Calculated properties

chalcopyrite As2SnZn, Sc at the Zn position, 1 in 8; r²SCAN; theoretical largest spacing between adjacent energy levels near the Fermi level: 0.474 eV; theoretical ε(lowest unoccupied) − ε(highest occupied): 0.000 eV; vs observed: undoped As2SnZn (I-42d): band gap = 0.73 eV
BaAl2Se2Te2 [Cccm], neutral Se vacancy, 28-atom cell; SG4; theoretical largest spacing between adjacent energy levels near the Fermi level: 1.323 eV; theoretical ε(lowest unoccupied) − ε(highest occupied): 1.323 eV